Calculated properties

When interstitial aluminum (Al<sub>i</sub>) in Ir<sub>2</sub>La<sub>2</sub>Si (#15) is calculated with r²SCAN, the Δμ<sub>tot</sub> of the cell upon incorporation of a single Al atom is 0.00 μB.

When interstitial aluminum (Al<sub>i</sub>) in CoFe<sub>7</sub> (#229) is calculated with r²SCAN, the Δμ<sub>tot</sub> of the cell upon incorporation of a single Al atom is 0.13 μB.

We ran r²SCAN on a native aluminum interstitial (Al<sub>i</sub>) in Al<sub>5</sub>Ge (#65) and found that its Δμ<sub>tot</sub> of the cell upon incorporation of a single Al atom is 0.00 μB.

When interstitial aluminum (Al<sub>i</sub>) in In<sub>2</sub>ZnGeN<sub>4</sub> (#121) is calculated with r²SCAN, the Δμ<sub>tot</sub> of the cell upon incorporation of a single Al atom is 0.94 μB.

When interstitial aluminum (Al<sub>i</sub>) in ilmenite-type NbLiO<sub>3</sub> is calculated with r²SCAN, the Δμ<sub>tot</sub> of the cell upon incorporation of a single Al atom is 1 μB.

We ran r²SCAN on a native aluminum interstitial (Al<sub>i</sub>) in corundum (Al<sub>2</sub>O<sub>3</sub>) and found that its Δμ<sub>tot</sub> of the cell upon incorporation of a single Al atom is 0.00 μB.

We ran r²SCAN on interstitial Al in V5SiC2 (I4/mcm) and found that its Δμ<sub>tot</sub> of the cell upon incorporation of a single Al atom is 0.00 μB.

When interstitial aluminum (Al<sub>i</sub>) in Ni<sub>3</sub>B (#62) is calculated with r²SCAN, the Δμ<sub>tot</sub> of the cell upon incorporation of a single Al atom is 0.00 μB.

When interstitial Al in GaZr4N3 (P63/mmc) is calculated with r²SCAN, the Δμ<sub>tot</sub> of the cell upon incorporation of a single Al atom is 0.00 μB.